{"compound": "the gas-phase oxidative addition RhCp(CO) + H2 → RhH2Cp(CO)", "method": "collision theory for hard spheres 5 Å across", "remark": "not checked against measurements; no saddle was found, and the real rate may be far lower; may be far slower at low pressure", "upper bound on log10(k∞/cm³ molecule⁻¹ s⁻¹) at 100 °C": -8.8, "upper bound on log10(k∞/cm³ molecule⁻¹ s⁻¹) at 200 °C": -8.8, "upper bound on log10(k∞/cm³ molecule⁻¹ s⁻¹) at 300 °C": -8.7, "upper bound on log10(k∞/cm³ molecule⁻¹ s⁻¹) at 400 °C": -8.7}
{"compound": "interstitial In in a-SiCN:H with 39 at.% H", "system": "electron chemical potential at midgap", "method": "r2SCAN meta-GGA", "remark": "not checked against measurements; the glass is a bond-switching model", "energetically favored charge state [e]": 1}
{"compound": "Si2N2O", "space_group": "Cmc21", "system": "Cu on Si's site, charge 0, spin 3/2, about C1 symmetry, nucleus: Si with 1 O at 1.62 Å and 3 N at 1.71 to 1.73 Å, 3.16 Å from the atom with the most spin", "method": "DD-PBE0 on HSE06 geometries", "remark": "the isotropic part lacks core polarization", "²⁹Si isotropic hf coupling (Axx + Ayy + Azz)/3 [MHz]": 7.26, "²⁹Si dipolar hyperfine coupling T (A∥ = a_iso + 2T) [MHz]": -0.34}
{"compound": "N_O in amorphous In-Ga-Zn-O (In:Ga:Zn = 3:1:1)", "system": "site-averaged, EF at the CBM, relative to ½N2 and ½O2", "method": "DD-PBE0", "remark": "a learned potential made the glass; not checked against measurements, and a related check on crystals missed", "E_f (q = +1) [eV]": 5.53, "E_f (q = -1) [eV]": 3.84}
{"compound": "bare W(110)", "system": "reaction [C2H6N]* + Hf(OiPr)4 → OiPr* + [C2H6N]Hf(OiPr)3 (Hf(OiPr)4 = tetraisopropoxohafnium) at a full inhibitor layer of bis(dimethylamino)dimethylsilane (bound by SiMe2(NMe2)2 → SiC4H12N* + C2H6N*; 1.3 per nm²), 1.48 nm² cell, gas at 10 Pa", "method": "transition-state theory on r2SCAN+rVV10", "remark": "not checked against measurements; from a constrained structure, not a true saddle; with estimated vibrations", "base-10 logarithm of the Arrhenius A factor for reaction from the adsorbed precursor state in s⁻¹ at 250 °C": 10.3, "log10 of the rate constant from the adsorbed state in s⁻¹ at 250 °C": -7.4}
{"compound": "B in an interstitial site at the coincidence boundary between MoSi2(110) (tetragonal) and SiC(111) (3C polytype, Si-terminated)", "system": "areal solute density 1/0.71 nm⁻², commensurate 4:9 surface cells, θ = 0.1°, ε(SiC) = -2%, -2.3%", "method": "RPBE", "remark": "not checked against measurements; an idealized interface, with no sites tried inside the SiC", "ΔE_seg for the preferred segregation site, vs an interstitial site in bulk MoSi2 (<0 = bound) [eV]": -1.69}
{"compound": "the reaction SiCl3CH3* → CH3* + SiCl3* on Ru/Si-terminated CsCl-type RuSi(110)", "method": "r2SCAN+rVV10//rev-vdW-DF2", "remark": "the same calculation in rev-vdW-DF2 missed its lab check; DFT didn't follow the whole path; an earlier saddle may be higher; further bonds break past the saddle", "activation energy from the adsorbed reactant [eV]": 0.91, "apparent activation barrier, referenced to the gas-phase reactant [eV]": 0.30}
{"compound": "bixbyite In2O3", "space_group": "Ia-3", "system": "point defect Ga_In, charge +1, spin 1/2, on the In site with 6 O at a mean 2.18 Å, about C1 symmetry, nucleus: In with 6 O at 2.12 to 2.32 Å, 4.85 Å from the atom with the most spin", "method": "PBEsol on HSE06 geometries", "quadrupolar coupling constant CQ of ¹¹⁵In [MHz]": -96.9, "spin density integrated over the atom's Voronoi cell [electrons]": 0.002}
{"compound": "amorphous In-Ga-Zn-O (In:Ga:Zn = 4:2:3)", "system": "O atom (neighbours Zn at 1.98 Å (which has 4 O), Zn at 2.03 Å (4 O), In at 2.15 Å (5 O), In at 2.28 Å (4 O); 2.82 Å from the defect) at an O vacancy (charge 0; the missing O was bonded to 2 In and 2 Zn; nearest metals In at 2.1 Å, Zn at 2.1 Å, Zn at 2.6 Å, In at 3.2 Å and In at 3.5 Å), 1 eV line broadening, absolute energy scale set by the measured peak of ZnO", "method": "LAK with a full core hole on r2SCAN geometries", "remark": "such values missed their lab check; a learned potential made the glass; it may ionize in a larger cell; includes a lasting rearrangement of the glass", "oxygen K-edge XAS onset (0.25 Mb cross-section threshold) [eV]": 530.93, "center of mass of the O K-edge XAS spectrum between 528 and 548 eV [eV]": 538.14, "position of the 1st of 2 absorption peaks at the O K edge [eV]": 535.0, "absorption peak position E_peak at the O K edge (peak 2 of 2) [eV]": 538.1}
{"compound": "gas-phase dissociative electron attachment e⁻ + SnMe3(CF3) → SnMe3 + CF3⁻", "method": "r2SCAN-D4//ωB97X-D3(BJ)", "remark": "not checked against measurements", "minimum energy thermochemically required for the reaction at 0 K [eV]": 1.28}
{"compound": "the gas-phase dissociative ionization e⁻ + CuCl(OH) → CuCl + OH⁺ + 2 e⁻", "method": "r2SCAN-D4//ωB97X-D3(BJ)", "remark": "not checked against measurements; the double hybrid and the other functionals disagree", "minimum energy thermochemically required for the reaction at 0 K [eV]": 16.03}
{"compound": "non-crystalline In-Zn oxide of metal composition In:Zn = 1:3", "system": "O atom (bonded to 3 Zn; 3.41 Å from the defect) at an O vacancy (charge 0; the missing O was bonded to 1 In and 3 Zn; nearest metals Zn at 1.7 Å, In at 1.9 Å, Zn at 1.9 Å, Zn at 2.2 Å and Zn at 3.0 Å)", "method": "r2SCAN meta-GGA", "remark": "not checked against measurements; a learned potential made the glass; it may ionize in a larger cell; with the core hole its sign may differ", "initial-state O 1s binding energy relative to the average for oxygen in the defect-free film [eV]": -0.65, "change in the atom's initial-state O 1s binding energy on introducing the defect [eV]": 0.11}
{"compound": "GaInO4Zn", "space_group": "P2/m", "system": "Al_Ga–N_O center, Ga and Zn ordered in rows, charge +2, spin 1/2, on the O site with 2 Ga and 2 Zn at a mean 1.99 Å, about Cs symmetry, nucleus: Ga with 5 O at 1.87 to 2.17 Å, 4.23 Å from the atom with the most spin, mean of 2 alike", "method": "HSE06 hybrid DFT", "CQ(⁶⁹Ga) [MHz]": -10.2, "EFG asymmetry parameter η": 0.74, "spin density integrated over the atom's Voronoi cell [electrons]": 0.000}
{"compound": "gas-phase reaction SiH3OCH(CH3)2 → SiHOCH(CH3)2 + H2", "method": "PBE0-D3(BJ)", "absolute value of the TS imaginary frequency [cm^-1]": 1217, "shortest Si-H distance in the transition state (breaking bond) [Å]": 1.515, "longest Si-H distance in the transition state (breaking bond) [Å]": 1.691, "dTS(H–H) of the forming bond [Å]": 1.202}
{"compound": "gaseous MoO(OH)", "system": "name: hydroxooxomolybdenum", "method": "ωB97M-V//ωB97X-D3(BJ)", "remark": "not checked against measurements", "VIE [eV]": 7.99, "first adiabatic ionization energy [eV]": 7.86, "vertical electron affinity (VEA) [eV]": 0.99, "AEA [eV]": 1.07, "anion VDE [eV]": 1.10}
{"compound": "a free-standing (001) film of 6 cation layers cut from tetragonal (P42/nmc) HfO2", "system": "indexed on a 3.6 × 3.6 × 5.2 Å cell, at +1.5% biaxial strain, bare", "method": "r2SCAN+rVV10", "remark": "not checked against measurements; it may have no barrier to the lower form; only metastable", "mean surface M–(μ_2-O) bond distance [Å]": 2.01, "mean QTAIM charge of surface O with 2 nearest-neighbour cations [e]": -1.27, "mean surface M–(μ_3-O) bond distance [Å]": 2.08, "mean QTAIM charge of surface O with 3 nearest-neighbour cations [e]": -1.31}
{"compound": "an adatom of Bi on free-standing monolayer GaS", "method": "HSE06 hybrid DFT", "remark": "not checked against measurements", "formation energy in the neutral charge state (μ_Bi from bulk Bi) [eV]": 2.27}
{"compound": "FSG (SiOF) with 7 at.% F (modeled as Si36F8O68)", "system": "one NH3 molecule, at the diffusion-path bottleneck for a single cell, surrounding ring of 10 Si and 10 O, nearest atom of the undisturbed glass 1.72 Å from the centre, closest gas–glass pair N–Si at 2.00 Å", "method": "PBE0-D3(BJ) on r2SCAN+rVV10 geometries", "remark": "not checked against measurements; the glass is a bond-switching model", "activation energy for permeation, from the gas phase to the top of the easiest path through the glass [eV]": 0.25, "migration barrier from the lowest-energy site to the highest saddle point on the most favorable path through the glass [eV]": 0.70}
{"compound": "(110) surface of molybdenum carrying 3.6 F per nm² on the terrace", "system": "etch step *MoOF2 + *F → MoOF3(g) (the Mo is an adatom, and takes F from the terrace), surface unit cell of 1.12 nm²", "method": "r2SCAN+rVV10", "remark": "not checked against measurements; a structure isn't fully relaxed; the open-shell product is less sure", "product desorption energy [eV]": 4.40}
{"compound": "the reaction Ta(NH2)Cl4* → TaCl4* + NH2* on N-terminated ε-TaN(10-11)", "method": "harmonic transition-state theory on rev-vdW-DF2", "remark": "this method missed its lab check on barriers; a bond is so stretched that an adsorbate may be little more than its pieces", "log10(k1/s⁻¹), forward step, T = 200 °C": 10.4, "log10(k1/s⁻¹), forward step, T = 300 °C": 10.9, "log10(k1/s⁻¹), forward step, T = 400 °C": 11.2}
{"compound": "the aqueous cleavage of the Nb-O bond of NbO(OH)2-ONbO(OH)2 (a cluster model of Nb2O5) by H2O2 (keeping its O-O bond)", "system": "3 further explicit waters, etchant at 1 mol/L, a path on which the metal first binds the new group", "method": "B3LYP-D4/C-PCM", "remark": "this method missed its lab check; the metal has fewer neighbors than in many solids, so may react far more easily than its film; the metal may hold too few waters; ωB97M-V's barriers on metals are below measured ones; forms with a further bridge, which can be much lower, were left out", "increase in Gibbs energy at 25 °C across the pair of points setting the barrier in ωB97M-V [kJ/mol]": 6.4}
{"compound": "the gas-phase reaction SiH3(SiCl3) → SiH3 + SiCl3", "method": "a collision-limit estimate on r2SCAN-D4//PBE0-D3(BJ)", "remark": "not checked against measurements", "upper-limit estimate of log10(k∞ / s⁻¹) at T = 200 °C": -14.2, "upper-limit estimate of log10(k∞ / s⁻¹) at T = 300 °C": -8.5, "upper-limit estimate of log10(k∞ / s⁻¹) at T = 400 °C": -4.5}
{"compound": "the bcc Mo(110) / 4 atomic planes of rock-salt TiC(001) / bcc Mo(110) junction", "system": "listed from the bottom up, matched at 7:5:7 surface cells, strained by up to 2%, each crystal's close-packed rows turned from the last one's by 9° then 9°", "method": "PBEsol + Landauer transport", "remark": "the same calculation in r2SCAN missed its lab check on sharp joins of pure metals; an idealized interface", "specific resistance (resistance × area) [fΩ m²]": 3.49, "mean electron reflectance [%]": 80.9, "Landauer conductance per unit cross-sectional area [×10¹⁵ S/m²]": 0.2320}
{"compound": "Si(100)-(2×1), with one H on each dimer atom", "system": "C atom (in COS; bonded to O and S, and to Si of the surface) of reacted COS (inserted into a surface Si-Si bond), coverage 0.85 per nm²", "method": "PBEsol ΔSCF on r2SCAN+rVV10 geometries", "remark": "not checked against measurements; other products may be lower; less sure, as electrons probably drifted into a level that the hole pulls down", "C 1s binding energy shift relative to C bonded to O and S in gas-phase COS [eV]": -4.09}